Task: estimate the PET-OMat-S (machine-learned potential) result for L12 Pd3Sn ((001) biaxial strain, ε∥ = +3.6%, ε⊥ = 0).
Answer: E(ε) − E(0) 37.26 meV atom⁻¹ and mean biaxial stress (tension positive) 9.243 GPa

Task: estimate the PET-OMat-S (machine-learned potential) result for Mg1 Se2 Zn1 [R3m] ((0001) plane strained biaxially by +1.5%).
Answer: E(ε) − E(0) 3.315 meV atom⁻¹ and mean biaxial stress (tension positive) 1.374 GPa

Task: estimate the rVV10 result for F1 I2 K1 Sn1 [P2_1/m] ((001) plane strained biaxially by -1.5%).
Answer: E(ε) − E(0) 1.241 meV atom⁻¹ and mean biaxial stress (tension positive) -0.430 GPa

Task: estimate the Tersoff (force field) result for Ge-III ((001) biaxial strain, ε∥ = +3%, ε⊥ = 0).
Answer: E(ε) − E(0) 15.00 meV atom⁻¹ and mean biaxial stress (tension positive) 3.520 GPa